Mg2CrN3 (Cmc2_1)
functional: r²SCAN
shear modulus G: 40.8 GPa
Young's modulus: 108 GPa
Poisson's ratio σ: 0.32
crystal density: 3.38 g/cc
bulk modulus: 59.0 GPa
universal anisotropy index A^U: 13

Sc4RuCu2Zn (R-3m)
functional: r²SCAN
number of electrons in occupied 3d states per Sc atom: 1.9
normalized first moment of the occupied Sc 3d projected density of states about EF: -1.90 eV
number of electrons in occupied 4d states per Ru atom: 7.6
normalized first moment of the occupied Ru 4d projected density of states about EF: -2.09 eV
number of electrons in occupied 3d states per Cu atom: 9.7
normalized first moment of the occupied Cu 3d projected density of states about EF: -3.32 eV

LiCeZnAs2 (P3m1)
functional: r²SCAN
Zn NQCC (absolute value): 5.94 MHz
highest NQR transition frequency for Zn: 1.78 MHz

CrRh5Al4 (P4/mmm)
functional: r²SCAN
single-crystal elastic constant C11: 338 GPa
single-crystal elastic constant C12: 118 GPa
single-crystal elastic constant C13: 158 GPa
single-crystal elastic constant C33: 290 GPa
single-crystal elastic constant C44: 128 GPa
single-crystal elastic constant C66: 122 GPa

BaAg3In2 (P6/mmm)
functional: r²SCAN
interband contribution to ε2 at 3 eV: 5.9
interband contribution to ε2 at 5 eV: 4.0

BeAs2 (C2/c)
functional: r²SCAN shifted to the HSE06 gap
index of refraction at 589 nm almost perpendicular to the ab-plane: 3.77
index of refraction along b at a wavelength of 589 nm: 3.90
refractive index at 589 nm for light polarized at 6° to a: 3.90

C8H18N4O6 (P21/c)
functional: r²SCAN+rVV10
number of electrons in occupied 2p states per C atom: 2.4
normalized first moment of the occupied C 2p projected density of states about the VBM: -5.24 eV
number of electrons in occupied 1s states per H atom: 0.6
normalized first moment of the occupied H 1s projected density of states about the VBM: -5.46 eV
number of electrons in occupied 2p states per O atom: 4.7
normalized first moment of the occupied O 2p projected density of states about the VBM: -3.55 eV

Mn3Fe2V(PO4)6 (P1)
functional: r²SCAN+U
theoretical min. direct gap: 0.87 eV

MgHf2Pd3 (P4/mmm)
functional: r²SCAN
orbital-resolved DOS at EF for Hf 5d (eV⁻¹ per Hf atom): 1.11
orbital-resolved DOS at EF for Pd 4d (eV⁻¹ per Pd atom): 0.23

Cs2VI2Cl4 (Immm)
functional: r²SCAN+U+rVV10
number of electrons in occupied 5p states per Cs atom: 6.0
normalized first moment of the occupied Cs 5p projected density of states about the VBM: -7.04 eV
number of electrons in occupied 3d states per V atom: 3.4
normalized first moment of the occupied V 3d projected density of states about the VBM: -2.81 eV
number of electrons in occupied 5p states per I atom: 5.4
normalized first moment of the occupied I 5p projected density of states about the VBM: -0.95 eV

CsNaLiBr3 (Cmcm)
functional: r²SCAN+rVV10
ΔHf: -1.9 eV per atom

Hf2TiAgN (P4/mmm)
functional: r²SCAN
N NQCC (absolute value): 0.439 MHz
highest NQR transition frequency for N: 0.333 MHz

C21H12 (R3c)
functional: r²SCAN+rVV10
electron density-of-states effective mass: 7.6 m_e
effective density of states in the conduction band at 300 K: 5.3e+20 cm⁻³
energy difference between the first and second conduction bands: 0.00 eV
valence-band hole effective mass: 7.5 m_e
valence band DOS mass: 12 m_e
300 K effective density of valence-band states NV: 1.1e+21 cm⁻³

SrPtAu11 (C2/m)
functional: r²SCAN
mean imaginary part of the interband dielectric function from 800 to 2500 nm: 35

TiIr3Ga2 (Cmmm)
functional: r²SCAN
number of electrons in occupied 3d states per Ti atom: 2.8
normalized first moment of the occupied Ti 3d projected density of states about EF: -3.68 eV
number of electrons in occupied 5d states per Ir atom: 8.0
normalized first moment of the occupied Ir 5d projected density of states about EF: -3.82 eV
number of electrons in occupied 4s states per Ga atom: 1.1
normalized first moment of the occupied Ga 4s projected density of states about EF: -8.71 eV

FeCoP (Pnma)
functional: r²SCAN
single-crystal elastic constant C11: 222 GPa
single-crystal elastic constant C12: 120 GPa
single-crystal elastic constant C13: 139 GPa
single-crystal elastic constant C22: 335 GPa
single-crystal elastic constant C23: 152 GPa
single-crystal elastic constant C33: 426 GPa